Computed values

- bare alpha-Al<sub>2</sub>O<sub>3</sub> (0001), surface Al atom (bonded to 3 O, and to F of the adsorbate; 0.3 Å above the adsorbate-free surface's top heavy atom) beside reacted CF3COOH (split into C2F3O2 (on Al) and H (on O)), at a coverage of 0.73/nm²: HSE06 ΔSCF on r2SCAN+rVV10 geometries (remark: its lab check passed, but had no case like this; other products may be lower) Al 2p3/2 CLS relative to the substrate component 0.48 eV
- clean RuAl(110) surface, surface Al atom (bonded to 6 Ru and 3 Al, and to 2 C and Co of the adsorbate; 0.2 Å below the adsorbate-free surface's top heavy atom) beside intact adsorbed dicobalt hexacarbonyl tert-butylacetylene, at a coverage of 1.00/nm²: r2SCAN ΔSCF on r2SCAN+rVV10 geometries (remark: its lab check passed, but had no case like this; at best metastable, as a reacted form is lower) Al 2p3/2 CLS relative to the substrate component 0.70 eV, Al 2p3/2 XPS shift due to initial-state effects, measured from the substrate's own peak 0.71 eV, final-state term of ΔE<sub>B</sub>(Al 2p3/2) relative to the substrate peak -0.01 eV